First-principles data

When a neutral Ta interstitial in Ta [Im-3m] (32-atom cell) is calculated with r2SCAN, the largest shift of a host atom is 0.594 Å. We ran PBE on the point defect Mn_i⁰ in Mn3CdLi2O8 [R-3m, rhombohedral] (28-atom supercell) and found that its largest shift of a host atom is 1.181 Å. When the point defect Ba_i⁰ in HfBa2O4 [I4/mmm, tetragonal] (35-atom supercell) is calculated with PBE, the largest shift of a host atom is 0.567 Å. When a neutral Sb interstitial in Al5As2Sb3 [I-4m2] (30-atom cell) is calculated with PBEsol, the largest shift of a host atom is 1.823 Å. We ran PBEsol on a neutral Mg-on-Si antisite in MgSiO3 [C2/m] (30-atom cell) and found that its largest shift of a host atom is 0.504 Å. We ran r2SCAN on the point defect C_i⁰ in Hf5TaCN5 [P3m1, trigonal] (36-atom supercell) and found that its largest shift of a host atom is 0.709 Å. When the point defect Li_i⁰ in ilmenite-type TaLiO3 [R-3, rhombohedral] (40-atom supercell) is calculated with PBE, the largest shift of a host atom is 0.345 Å. We ran PBEsol on the point defect O_i⁰ in Ti5Ge3 [P63/mcm, hexagonal] (32-atom supercell) and found that its largest shift of a host atom is 0.092 Å. When the point defect O_i⁰ in Y3LaO6 [P3m1, trigonal] (30-atom supercell) is calculated with r2SCAN, the largest shift of a host atom is 0.766 Å. When a neutral Te interstitial in HgZnSTe [R3m] (28-atom cell) is calculated with PBE, the largest shift of a host atom is 0.946 Å. We ran r2SCAN on the point defect Ba_i⁰ in EuGe2-type BaSi2 (54-atom supercell) and found that its largest shift of a host atom is 0.932 Å. We ran PBE on the point defect Si_N⁰ (site 2 of 4) in ZnMgSi2N4 [P21, monoclinic] (32-atom supercell) and found that its largest shift of a host atom is 0.369 Å. When a neutral Si vacancy (next to 2 C) in Si4CGe3 [Amm2] (32-atom cell) is calculated with PBEsol, the largest shift of a host atom is 0.627 Å. We ran PBE on the point defect O_i⁰ in ordered Zr0.5Ti0.5C [R-3m, rhombohedral] (28-atom supercell) and found that its largest shift of a host atom is 0.222 Å. We ran PBE+D3(BJ) on the point defect Bi_S⁰ in BiCuSCl2 [Cmcm, orthorhombic] (30-atom supercell) and found that its largest shift of a host atom is 0.812 Å. When the point defect Ga_i⁰ in GaTi2As3 [P-6m2, hexagonal] (24-atom supercell) is calculated with PBEsol (remark: doubtful: the cells may differ in a second way, such as a distortion that only some of them made, so their differences needn't come from the stated change), the largest shift of a host atom is 2.001 Å. We ran PBEsol on the point defect H_i⁰ in Al3Sc2YN6 [C2, monoclinic] (36-atom supercell) and found that its largest shift of a host atom is 0.282 Å. When a neutral Li interstitial in GaP [R-3m] (28-atom cell) is calculated with PBE, the largest shift of a host atom is 0.143 Å. We ran r2SCAN on the point defect Th_i⁰ in Al2Th [P6/mmm, hexagonal] (36-atom supercell) and found that its largest shift of a host atom is 0.895 Å. When a neutral O interstitial in GaAl5N6 [Cm] (36-atom cell) is calculated with PBE, the largest shift of a host atom is 0.635 Å. When the point defect H_i⁰ in Co2TaSc [P4/mmm, tetragonal] (32-atom supercell) is calculated with PBE, the largest shift of a host atom is 0.077 Å. When the point defect S_i⁰ in InPS4 [I-4, tetragonal] (30-atom supercell) is calculated with LDA, the largest shift of a host atom is 0.562 Å. We ran PBEsol on a neutral Ga interstitial in In3GaP2As2 [P3m1] (32-atom cell) and found that its largest shift of a host atom is 0.169 Å. We ran PBEsol on the point defect N_i⁰ in ordered Ga0.5Al0.5N [R-3m, rhombohedral] (32-atom supercell) and found that its largest shift of a host atom is 0.631 Å. When a neutral S interstitial in W2SSe3 [Pmn21] (24-atom cell) is calculated with PBE+D3(BJ), the largest shift of a host atom is 1.610 Å. When the point defect H_i⁰ in ordered Ga0.5Al0.5P [P-4m2, tetragonal] (32-atom supercell) is calculated with PBEsol, the largest shift of a host atom is 0.876 Å. We ran PBE on the point defect Li_i⁰ in FeCr3O6 [R3, rhombohedral] (40-atom supercell) and found that its largest shift of a host atom is 0.178 Å. We ran PBE on the point defect H_i⁰ in moissanite-6H (SiC) (48-atom supercell) and found that its largest shift of a host atom is 0.145 Å. We ran PBE on the point defect As_i⁰ in GaAs [I-4m2, tetragonal] (32-atom simulation cell, -2% equibiaxial strain parallel to (001)) and found that its largest shift of a host atom is 0.907 Å. When the point defect O_i⁰ in ZnCu2 [I4/mmm, tetragonal] (27-atom supercell) is calculated with PBEsol, the largest shift of a host atom is 0.223 Å. When the point defect O_i⁰ in hexagonal SnPt (32-atom supercell) is calculated with PBE, the largest shift of a host atom is 0.433 Å. When the point defect N_i⁰ in Nb2Li16N8O [R-3, rhombohedral] (27-atom supercell) is calculated with PBE, the largest shift of a host atom is 0.642 Å.